Computed values

DFT (r2SCAN) run on Au1 N1 Np1 (P4/nmm, No. 129) finished: Vzz(Au) = 14.7 ×10²¹ V/m², electric field gradient asymmetry η at the gold nucleus = 0.00, magnitude of the Au quadrupole coupling constant = 194 MHz, highest Au NQR frequency = 96.9 MHz
r2SCAN+rVV10 run on Hg1 Rb4 S3 (Cc, No. 9) finished: Vzz(Hg) = 64.7 ×10²¹ V/m², electric field gradient asymmetry η at the mercury nucleus = 0.05, magnitude of the Hg quadrupole coupling constant = 605 MHz, highest Hg NQR frequency = 303 MHz
r2SCAN+rVV10 run on Ir1 La4 S3 (I4/mmm, No. 139) finished: Vzz(Ir) = 45.8 ×10²¹ V/m², electric field gradient asymmetry η at the iridium nucleus = 0.00, magnitude of the Ir quadrupole coupling constant = 903 MHz, highest Ir NQR frequency = 452 MHz
r2SCAN+rVV10 run on BaSrPtZn (R3m) finished: Vzz(Pt) = 21.2 ×10²¹ V/m², electric field gradient asymmetry η at the platinum nucleus = 0.00
DFT (r2SCAN) run on Au1 C1 V2 (R-3m, No. 166) finished: Vzz(Au) = -16.1 ×10²¹ V/m², electric field gradient asymmetry η at the gold nucleus = 0.00
DFT (r2SCAN) run on Ag2 Au4 Pt1 (C2/m, No. 12) finished: Vzz(Pt) = 2.81 ×10²¹ V/m², electric field gradient asymmetry η at the platinum nucleus = 0.20
DFT (r2SCAN) run on Co1 Ni1 Pt1 (I4mm, No. 107) finished: Vzz(Pt) = 12.6 ×10²¹ V/m², electric field gradient asymmetry η at the platinum nucleus = 0.00
DFT (r2SCAN) run on B1 Ba2 Pt6 Zn1 (R-3m, No. 166) finished: Vzz(B) = 0.05 ×10²¹ V/m²
DFT (r2SCAN) run on Al1 Au1 Ga2 Sr1 (Imm2, No. 44) finished: Vzz(Au) = -9.50 ×10²¹ V/m², electric field gradient asymmetry η at the gold nucleus = 0.08
DFT (r2SCAN) run on Cr4 Pt1 Rh7 (P-1, No. 2) finished: Vzz(Pt) = 4.19 ×10²¹ V/m², electric field gradient asymmetry η at the platinum nucleus = 0.69
DFT (r2SCAN) run on AuInS2 (P63/mmc) finished: Vzz(Au) = -49.9 ×10²¹ V/m², electric field gradient asymmetry η at the gold nucleus = 0.00, magnitude of the Au quadrupole coupling constant = 660 MHz, highest Au NQR frequency = 330 MHz
DFT (r2SCAN) run on Pt1 Rh1 V1 (C2/m, No. 12) finished: Vzz(Pt) = 5.56 ×10²¹ V/m², electric field gradient asymmetry η at the platinum nucleus = 0.55
DFT (r2SCAN) run on Cu3 Pt2 Zn4 (C2/m, No. 12) finished: Vzz(Pt) = 6.51 ×10²¹ V/m², electric field gradient asymmetry η at the platinum nucleus = 0.54
DFT (r2SCAN) run on Au1 Ca4 In1 N2 (Amm2, No. 38) finished: Vzz(Au) = -34.7 ×10²¹ V/m², electric field gradient asymmetry η at the gold nucleus = 0.26, magnitude of the Au quadrupole coupling constant = 459 MHz, highest Au NQR frequency = 232 MHz
r2SCAN+rVV10 run on Au1 Br5 Cs2 (I4mm, No. 107) finished: Vzz(Au) = -5.37 ×10²¹ V/m², electric field gradient asymmetry η at the gold nucleus = 0.00
DFT (r2SCAN) run on Ho5Ir2 (C2/c) finished: Vzz(Ir) = 21.3 ×10²¹ V/m², electric field gradient asymmetry η at the iridium nucleus = 0.39, magnitude of the Ir quadrupole coupling constant = 421 MHz, highest Ir NQR frequency = 216 MHz